crystal; space group; case; method; remark; result
zirconium interstitial in hydrogenated SiCN glass, 39 at.% hydrogen; -; 0 charge state, average over supercells; HSE06 on r²SCAN geometries; "not checked against measurements; the glass is a bond-switching model; a lower path may be missing"; ΔE‡ for 10 Å migration from the lowest-energy site 5.53 eV
ZnSnO₃ with an amorphous structure; -; reaction Sn-O + NH3 → Sn-NH2 + H-O of one molecule with one Sn-O bond, one representative 2.06 Å Sn–O bond, attacked Sn bonded to 6 O, leaving O bonded to 2 Zn and 2 Sn at 91°, 98° and 104° to the bond, before the molecule arrives; r²SCAN+rVV10; a learned potential made the glass; "Bader effective charge of the Sn being attacked 2.54 e; net Bader charge on the departing O -1.29 e"
HfZrO₄; Pc; C-Mg pair (C_O–Mg_Hf), polar orthorhombic phase, Hf and Zr in alternate (001) planes, charge -1, spin 1/2, on the O site with 2 Hf and 1 Zr at a mean 2.11 Å, about C1 symmetry, nucleus: Zr with 6 O at 2.06 to 2.44 Å and 1 C at 2.31 Å, 2.31 Å from the atom with the most spin; PBEsol on HSE06 geometries; "the isotropic part is numerically unsure by about 3 MHz; the isotropic part lacks core polarization"; isotropic hyperfine parameter a for zirconium-91 -58.5 MHz
Ag-substituted hexagonal MoSi₂(10-11) (one Mo site, 2.4 Å below the Si-terminated surface); -; -; r²SCAN+rVV10 on rescaled rev-vdW-DF2 geometries; "the same calculation in rev-vdW-DF2 missed its lab check on pure metals; metastable, as a structure with a displaced host atom lies lower"; "formation energy of substitutional Ag on the Mo site (referenced to the elemental solids) 3.04 eV; solute segregation energy (zero at the corresponding site 4.6 Å deep, negative where this site is more stable) -0.67 eV"
gaseous Ta(tBu)F4; -; name: (tert-butyl)tetrafluorotantalum; binary-encounter-Bethe (BEB) theory on G0W0 levels//ωB97X-D3(BJ); not checked against measurements; "total ionisation cross section σ_ion for 100 eV electrons 19.4 Å²; total ionisation cross section σ_ion for 200 eV electrons 16.5 Å²; total ionisation cross section σ_ion for 500 eV electrons 10.3 Å²; total ionisation cross section σ_ion for 1000 eV electrons 6.40 Å²"
amorphous Al₂O₃/amorphous InGaZnO₄ heterostructure; -; "O vacancy with added N (charge +5; 1.9 Å into the amorphous InGaZnO4 from the interface; nearest its centre are N at 0.0 Å, O at 1.2 Å and O at 1.3 Å) in a stack"; PBEsol on HSE06 geometries; "atoms' shifts narrowly missed their lab check; one small model of the interface; includes a wider rearrangement of the stack; an unsure alignment; atoms move off their sites; the passivant doesn't stay bonded at the defect"; "defect-induced initial-state Ga 2p CLS of a single atom at 3.4 Å from the centre of the defect 0.53 eV; defect-induced initial-state O 1s CLS of a single atom at 3.5 Å from the centre of the defect 0.73 eV; defect-induced initial-state In 3d CLS of a single atom at 3.7 Å from the centre of the defect 0.86 eV; defect-induced initial-state O 1s CLS of a single atom at 3.7 Å from the centre of the defect 0.52 eV"
N vacancy with added F near the Si₃N₄/Si(001) interface; -; d_int = 0.3 Å (in a-Si₃N₄, from interface #1); HISS; "one site in one model; shallow levels aren't counted; the defect moves or rebonds away from this site; includes a wider rearrangement of the stack; its depth differs with its charge"; "stable charge state at the Si VBM 2 e; charge state of lowest formation energy at the Si conduction band minimum 0.00 e"
the reaction HfCp2(NH)Cl* → HfCp2NCl* + H* on Hf/N-terminated HfN(100); -; -; harmonic transition-state theory on rev-vdW-DF2; "this method missed its lab check on barriers; the barrier may be too low, as DFT didn't follow the whole path; the barrier may be far too high, as the path may not begin at the reactant's lowest pose"; "log10(k1/s⁻¹), forward step, T = 200 °C -3.1; log10(k1/s⁻¹), forward step, T = 300 °C -0.2; log10(k1/s⁻¹), forward step, T = 400 °C 1.7; base-10 logarithm of the per-site reverse rate constant in s⁻¹ at 300 °C and unit coverages 0.6"
ferroelectric orthorhombic HfO₂; -; Si-Zr pair (Si_Hf–Zr_Hf), charge state +1, total spin 1/2, approximate point group C1; HSE06; the electron may be partly the host's own; "combined contribution of all hafnium atoms to the net spin magnetisation -0.01 electrons; combined contribution of all oxygen atoms to the net spin magnetisation 1.02 electrons; combined contribution of all silicon atoms to the net spin magnetisation -0.01 electrons; combined contribution of all zirconium atoms to the net spin magnetisation 0.00 electrons"
W; Im-3m; N adatom on the (110) surface, bulk-terminated stepped (5 4 -1) surface, step edge along [1-11], terrace width 11.6 Å, one N per 8.2 Å of step length, step site coordinated to 2 W at the foot of the step, 1 W on the terrace and 1 W at the step edge; PBEsol; -; "height relative to the unrelaxed step edge -0.92 angstrom; lateral distance from the unrelaxed step edge (positive towards the lower terrace) 2.10 angstrom; nearest N–W separation 2.08 angstrom"
bare Mo(110) surface; -; "C atom (in C2H6N; bonded to 3 H and N; one of 2 alike) of reacted W(NtBu)2(NMe2)2 (split into C10H24N3W (on Mo) and C2H6N (on Mo)), 0.65 nm⁻² coverage"; RPBE ΔSCF on r²SCAN+rVV10 geometries; "not checked against measurements; other products may be lower"; core-level C 1s binding-energy shift (relative to C bonded to 3 H and N in gaseous W(NtBu)2(NMe2)2, after adding the adsorbate-free surface's work function) -0.89 eV
zinc-blende ZnSe; -; P replacing Zn (P_Zn), q = +1, defect density 1×10²⁰ cm⁻³, RTA at 300 K, without phonon-carrier scattering; HSE06 (partly with r²SCAN force constants) + T-matrix and Boltzmann transport; "the same calculation in r2SCAN missed its lab check on dopants that give free carriers; the defect's scattering is probably a little low; from a small supercell, whose images affect the defect strongly; rough, as an atom is too loosely held to be harmonic"; "50% accumulation frequency of the lattice thermal conductivity 2.0 THz; phonon MFP Λ at κ_cum/κL = 50% 22 nm"